Computed values

formula  system  method  remark  result
hydroxylated monoclinic HfO2(001), with 7.6 bridging OH per nm²  O atom (in ClMoO2; bonded to Mo, and to Hf of the surface) of the adsorbed product of the step O-H* + MoO2Cl2 → O-MoO2Cl* + HCl, coverage 0.95 per nm²  HSE06 ΔSCF on r²SCAN+rVV10 geometries  its lab check passed, but had no case like this; the product may have lower forms  core-level O 1s binding energy (from the vacuum level of the adsorbate-free surface, calibrated to one measured line) 536.12 eV; core-level O 1s binding-energy shift (relative to the substrate's own line) 0.81 eV
clean α-Al2O3(0001) slab  O atom (bonded to C, and to Al of the surface) of intact adsorbed CF3COOH, adsorbed at an areal density of 0.73/nm²  HSE06 ΔSCF on r²SCAN+rVV10 geometries  its lab check passed, but had no case like this; at best metastable, as a reacted form is lower; a bond of the surface opens  core-level O 1s binding energy (from the vacuum level of the adsorbate-free surface, calibrated to one measured line) 536.52 eV; core-level O 1s binding-energy shift (relative to the substrate's own line) 1.28 eV
(101) surface of α-cristobalite SiO2 with a single-silanol density of 4.9 nm⁻²  surface O atom (bonded to Si, and to Hf of the adsorbate; 0.3 Å below the adsorbate-free surface's top heavy atom) beside the adsorbed product of the step O-HfCl2(OH)* + H2O → O-HfCl(OH)2* + HCl (earlier: HfCl4 binds at O-H and loses Cl as HCl, then H2O replaces the grafted group's Cl with OH, releasing HCl), adsorbed at an areal density of 0.61/nm²  HSE06 ΔSCF on r²SCAN+rVV10 geometries  its lab check passed, but had no case like this; the product may have lower forms  core-level O 1s binding energy (from the vacuum level of the adsorbate-free surface, calibrated to one measured line) 537.28 eV; core-level O 1s binding-energy shift (relative to the substrate's own line) -0.67 eV
a-InGaZnO4 functionalized with OH at 6.9 groups/nm²  surface O atom (bonded to Zn and Ga, and to Ta of the adsorbate; 0.2 Å below the adsorbate-free surface's top heavy atom) beside reacted Ta(NMe2)5 (turned into C10H31N5Ta (with H from the slab, on Ga and O)), adsorbed at an areal density of 0.86/nm²  r²SCAN ΔSCF on r²SCAN+rVV10 geometries  its lab check passed, but had no case like this; one small patch, and a learned potential made the glass; the surface is metastable, as it has a lower form; other products may be lower  core-level O 1s binding energy (from the vacuum level of the adsorbate-free surface, calibrated to one measured line) 534.88 eV; core-level O 1s binding-energy shift (relative to the substrate's own line) 0.33 eV; initial-state part of the O 1s shift (relative to the substrate's own line) 0.37 eV; final-state (screening) part of the O 1s shift (relative to the substrate's own line) -0.04 eV
TiN(001)/HfO2(010)/TiN(001) heterostructure with HfO2 in the monoclinic phase  O atom (bonded to 3 Hf at 2.06 to 2.25 Å and 1 La at 2.38 Å; bonded to the added La; 4.4 Å into the monoclinic HfO2(010) from the electrode's outer plane) at La on Hf's site (2.8 Å into the monoclinic HfO2(010) from the electrode's outer plane) in a stack  PBEsol ΔSCF on r²SCAN geometries  atoms' shifts narrowly missed their lab check; one small model of the interface; the stack has a lower, rebuilt form; the oxide's binding energies are probably too high  core-level O 1s binding energy (from the Fermi level, calibrated to one measured line) 531.27 eV